Computed values

1. Fe₂Ir₂H (I4/mmm): r2SCAN net magnetization 0.00 μB/atom
2. BaSrFe₂O₅ (Immm): r2SCAN net magnetization 0.00 μB/atom
3. Cs₃FeO₄ (I222): r2SCAN+U (remark: the magnetic order is undecided) net magnetization 0.00 μB/atom
4. KCoSnO₄ (P2₁/m): r2SCAN+U net magnetization 0.00 μB/atom
5. ordered SnSe₀.₅S₀.₅ (P2₁/m): vdW-DF-cx net magnetization 0.00 μB/atom
6. LiClO₄ (F4̄3m): PBE net magnetization 0.00 μB/atom
7. orthorhombic Li₂Te₂O₅: r2SCAN net magnetization 0.00 μB/atom
8. CsCu₃O₄ (P4/mmm): r2SCAN+rVV10 net magnetization 0.00 μB/atom